Crystal & Space group & System & Theory & Remark & Surface energy σ [J m⁻²] \\
\hline
TaRu$_{2}$Al & P4/mmm & (110) surface plane, d$_{slab}$ = 6.5 Å & PET-OMAD-S (machine-learned potential) & - & 2.62 \\
molybdenum phosphide & P6$_{3}$/mmc & (10$\bar{1}$0) surface plane, d$_{slab}$ = 11.1 Å & LDA & doubtful: it includes the strain energy of another functional's geometry & 1.81 \\
ordered HgS$_{0.5}$Se$_{0.5}$ & P6$_{3}$mc & (10$\bar{1}$0) surface plane, d$_{slab}$ = 7.5 Å & LDA & - & 0.38 \\
Si$_{2}$CGe & P3m1 & (11$\bar{2}$0) surface plane, d$_{slab}$ = 5.2 Å & LDA & doubtful: it includes the strain energy of another functional's geometry & 0.93 \\
MnFeNi$_{2}$ & P4/mmm & (110) surface plane, d$_{slab}$ = 7.4 Å & SevenNet-0 (machine-learned potential) & - & 1.58 \\
NiCu & P$\bar{6}$m2 & (11$\bar{2}$0) surface plane, d$_{slab}$ = 4.9 Å & MEAM (force field) & - & 1.61 \\
SnCdTe2 & R-3m & (11-20) surface, 8.7 Å film & PET-MAD-S 1.6 (machine-learned potential) & - & 0.18 \\
L12 TiPt$_{3}$ & Pm$\bar{3}$m & (111) surface plane, d$_{slab}$ = 11.3 Å & PBEsol & - & 2.02 \\
gallium selenide & P6$_{3}$/mmc & (11$\bar{2}$0) surface plane, d$_{slab}$ = 3.8 Å & AM05 & doubtful: it includes the strain energy of another functional's geometry & 0.23 \\
BeCdZnSe$_{3}$ & P3m1 & (11$\bar{2}$0) surface plane, d$_{slab}$ = 5.9 Å & r2SCAN & - & 0.34 \\
AsP & R3m & (11$\bar{2}$0) surface plane, d$_{slab}$ = 5.4 Å & PBE+D3(BJ) & doubtful: it includes the strain energy of another functional's geometry & 0.88 \\
orthorhombic platinum silicide & - & (001) surface plane, d$_{slab}$ = 9.0 Å & optB88-vdW & doubtful: it includes the strain energy of another functional's geometry & 1.57 \\
Al2S3 & R-3c & (0001) surface, 8.2 Å film & optB86b-vdW & doubtful: it includes the strain energy of another functional's geometry & 0.30 \\
MnP-type nickel monosilicide & Pnma & (001) surface plane, d$_{slab}$ = 5.6 Å & PBE & - & 1.84 \\
Sr$_{2}$Pt$_{2}$Cd & Immm & (100) surface plane, d$_{slab}$ = 6.8 Å & LDA & doubtful: it includes the strain energy of another functional's geometry & 0.98 \\
MgZrN$_{2}$ & R$\bar{3}$m & (11$\bar{2}$0) surface plane, d$_{slab}$ = 8.0 Å & PET-OMat-S (machine-learned potential) & - & 2.44 \\
PbCdSeTe & R3m & (11$\bar{2}$0) surface plane, d$_{slab}$ = 4.4 Å & LDA & doubtful: it includes the strain energy of another functional's geometry & 0.34 \\
sudburyite (palladium antimonide) & P6$_{3}$/mmc & (10$\bar{1}$0) surface plane, d$_{slab}$ = 14.3 Å & MACE-MPA-0 (machine-learned potential) & - & 0.58 \\
ordered PbS$_{0.5}$Se$_{0.25}$Te$_{0.25}$ & C2/m & (100) surface plane, d$_{slab}$ = 7.0 Å & PET-OMat-S (machine-learned potential) & - & 0.54 \\
rocksalt lithium chloride & Fm$\bar{3}$m & (110) surface plane, d$_{slab}$ = 14.3 Å & SevenNet-0 (machine-learned potential) & - & 0.32 \\
Co$_{3}$Ni$_{2}$ & C2/m & (001) surface plane, d$_{slab}$ = 3.9 Å & MEAM (force field) & - & 2.15 \\
Ca$_{2}$PtZn & Amm2 & (010) surface plane, d$_{slab}$ = 8.5 Å & LDA & doubtful: it includes the strain energy of another functional's geometry & 0.84 \\
La$_{2}$Co$_{3}$ & Cmce & (110) surface plane, d$_{slab}$ = 8.5 Å & PBEsol & - & 1.35 \\
sodium sulfate-V & - & (001) surface plane, d$_{slab}$ = 15.4 Å & SCAN & doubtful: it includes the strain energy of another functional's geometry & 0.41 \\
scandium niobate & Pmn2$_{1}$ & (100) surface plane, d$_{slab}$ = 6.8 Å & PET-OMAD-S+D3(BJ) (machine-learned potential) & - & 1.43 \\
ZrTiSi4 & Amm2 & (010) surface, 9.0 Å film & PBEsol & - & 2.14 \\
ordered Ga$_{0.25}$Al$_{0.75}$As & Cm & (010) surface plane, d$_{slab}$ = 8.0 Å & SevenNet-l3i5 (machine-learned potential) & - & 0.60 \\
cobalt distannide & I4/mcm & (101) surface plane, d$_{slab}$ = 8.3 Å & PBE & - & 0.71 \\
Ni2Cu3Al5 & P4/mmm & (110) surface, 4.2 Å film & PBE & - & 1.18 \\
Cu$_{2}$Al$_{3}$ & P$\bar{3}$m1 & (0001) surface plane, d$_{slab}$ = 5.0 Å & SevenNet-l3i5 (machine-learned potential) & - & 1.27 \\
tin dioxide & P3$_{1}$21 & (0001) surface plane, d$_{slab}$ = 10.4 Å & PBE & doubtful: it includes the strain energy of another functional's geometry & 0.66 \\
gamma-lithium metaborate & - & (110) surface plane, d$_{slab}$ = 6.0 Å & rSCAN & doubtful: it includes the strain energy of another functional's geometry & 0.90 \\